First-principles data

| Crystal | Theory | Remark | Surface-diffusion hop rate per path, lowest-barrier direction, 250 °C [s⁻¹] | Surface-diffusion hop rate per path, lowest-barrier direction, 400 °C [s⁻¹] |
|---|---|---|---|---|
| a single Ni adatom on one layer of pseudomorphic Ni on Ru(0001) | transition-state theory on RPBE with PBEsol's prefactor | not checked against measurements; it's partly embedded in the top layer; the added element's arrangement is assumed; only a scale, as the barrier is under 3 kT | 5.9e+11 | 9.8e+11 |